Simulation summary

cubic Hf3InN [Pm-3m] by MACE-MPA-0 (machine-learned potential) => lowest ω_opt(Γ) (< 0 if imaginary) 81.71 1/cm
antiperovskite Co3InN by HSE (remark: doubtful) => lowest ω_opt(Γ) (< 0 if imaginary) 172.4 1/cm
orthorhombic Al2PSb [Pmc21] by GGA-PBEsol => lowest ω_opt(Γ) (< 0 if imaginary) 50.59 1/cm, lattice thermal conductivity (κ_xx + κ_yy + κ_zz)/3 at room temperature 24.56 W m⁻¹ K⁻¹, average κ_L at room temperature (isotopically pure) 24.87 W m⁻¹ K⁻¹
orthorhombic Al2AsP [C222] by GGA-PBEsol => lowest ω_opt(Γ) (< 0 if imaginary) 94.51 1/cm, mean electronic dielectric constant ε_∞ 8.906, lattice thermal conductivity (κ_xx + κ_yy + κ_zz)/3 at room temperature 35.75 W m⁻¹ K⁻¹, average κ_L at room temperature (isotopically pure) 35.75 W m⁻¹ K⁻¹, static refractive index n(0) averaged over directions 2.984
rhombohedral BaSrAsI [R3m] by PET-OMat-S (machine-learned potential) => lowest ω_opt(Γ) (< 0 if imaginary) 48.62 1/cm
Pb3Sn2ZnTe6 [C2/m] by GGA-PBEsol (remark: doubtful: differences from other cells or methods may come from unequal k-meshes, smearings or other settings) => lowest ω_opt(Γ) (< 0 if imaginary) -47.51 1/cm
KRb3Pt2H4 [P-4m2], -2.4% uniaxial strain along [100], other dimensions held by GGA-PBEsol => lowest ω_opt(Γ) (< 0 if imaginary) 32.03 1/cm, mean electronic dielectric constant ε_∞ 3.519, static refractive index n(0) averaged over directions 1.876
tetragonal Ti4IrAu [P4/mmm] by PET-OMat-S (machine-learned potential) => lowest ω_opt(Γ) (< 0 if imaginary) 66.50 1/cm
Ca3AgGa2 [P4/mmm] by MACE-MPA-0 (machine-learned potential) => lowest ω_opt(Γ) (< 0 if imaginary) 61.04 1/cm
hexagonal Ba2CuAu [P63/mmc] by GGA-PBEsol => lowest ω_opt(Γ) (< 0 if imaginary) 11.99 1/cm
chalcopyrite magnesium germanium phosphide by HSE => lowest ω_opt(Γ) (< 0 if imaginary) 115.0 1/cm
monoclinic BaSiP2O8 [C2/m], at 1.5 GPa by r2SCAN+D4 => lowest ω_opt(Γ) (< 0 if imaginary) 92.81 1/cm, mean electronic dielectric constant ε_∞ 2.760, static refractive index n(0) averaged over directions 1.661
tetragonal Zr3Sc2Zn [P4/mmm] by GGA-PBEsol => lowest ω_opt(Γ) (< 0 if imaginary) 70.99 1/cm
rhombohedral InFeB2O6 [R-3], +2% uniaxial strain along [11-20], other dimensions held by GGA-PBEsol (remark: not the ground state) => lowest ω_opt(Γ) (< 0 if imaginary) 165.9 1/cm
rhombohedral Pd5Sn [R32], on the lattice of Au5Sn by GGA-PBEsol => lowest ω_opt(Γ) (< 0 if imaginary) 40.69 1/cm
rhombohedral thallium tin triiodide (TlSnI3) [R-3] by PET-OMat-S (machine-learned potential) => lowest ω_opt(Γ) (< 0 if imaginary) 20.07 1/cm
rhombohedral Al5P3Sb2 [R3m] by PET-OMAD-S (machine-learned potential) => lowest ω_opt(Γ) (< 0 if imaginary) 41.28 1/cm, lattice thermal conductivity (κ_xx + κ_yy + κ_zz)/3 at room temperature 22.03 W m⁻¹ K⁻¹, κ_L perpendicular to c at room temperature 26.60 W m⁻¹ K⁻¹, c-axis lattice thermal conductivity at room temperature 12.89 W m⁻¹ K⁻¹, average κ_L at room temperature (isotopically pure) 22.25 W m⁻¹ K⁻¹
hexagonal MnCoGe [P63/mmc] by GGA-PBEsol => lowest ω_opt(Γ) (< 0 if imaginary) 98.83 1/cm
tetragonal cadmium silicon phosphide (CdSiP2) [I-42d], +0.5% uniaxial strain along [100] by HSE => lowest ω_opt(Γ) (< 0 if imaginary) 70.67 1/cm
monoclinic monocalcium aluminate (CaAl2O4) [P21/m] by SevenNet-0 (machine-learned potential) => lowest ω_opt(Γ) (< 0 if imaginary) 127.4 1/cm
tetragonal BaAg2Br8 [I422], +2% uniaxial strain along [110] by GGA-PBEsol => lowest ω_opt(Γ) (< 0 if imaginary) 34.39 1/cm
monoclinic Li2SiSe3 [Cc] by GGA-PBEsol => lowest ω_opt(Γ) (< 0 if imaginary) 53.16 1/cm, mean electronic dielectric constant ε_∞ 5.309, static refractive index n(0) averaged over directions 2.304
orthorhombic CoPtAl2 [Pmc21] by PET-OMat-S (machine-learned potential) => lowest ω_opt(Γ) (< 0 if imaginary) 71.35 1/cm
orthorhombic SrAgIn [Imm2] by GGA-PBEsol => lowest ω_opt(Γ) (< 0 if imaginary) 63.80 1/cm
monoclinic Al4Se3Po2 [C2/m] by r²SCAN => lowest ω_opt(Γ) (< 0 if imaginary) 29.37 1/cm
orthorhombic TiAl2 [Cmmm], +4.5% shear strain between [100] and [001] by GGA-PBEsol => lowest ω_opt(Γ) (< 0 if imaginary) 217.9 1/cm
cubic TaCr2 [Fd-3m], +2.25% biaxial strain in the (111) plane, other dimensions held by HSE => lowest ω_opt(Γ) (< 0 if imaginary) 141.1 1/cm
Rh3Hg2Sb [P-3m1] by HSE => lowest ω_opt(Γ) (< 0 if imaginary) 18.40 1/cm
monoclinic CoInO4 [P21/c], on the lattice of IrInO4 by GGA-PBEsol => lowest ω_opt(Γ) (< 0 if imaginary) 59.43 1/cm
hexagonal V2CPb [P63/mmc] by r²SCAN => lowest ω_opt(Γ) (< 0 if imaginary) 45.81 1/cm
ZrAuIn [F-43m] by r²SCAN => lowest ω_opt(Γ) (< 0 if imaginary) 153.6 1/cm, lattice thermal conductivity (κ_xx + κ_yy + κ_zz)/3 at room temperature 12.83 W m⁻¹ K⁻¹, average κ_L at room temperature (isotopically pure) 12.94 W m⁻¹ K⁻¹
monoclinic Ti2Bi5O12 [C2/m] by GGA-PBEsol => lowest ω_opt(Γ) (< 0 if imaginary) 30.10 1/cm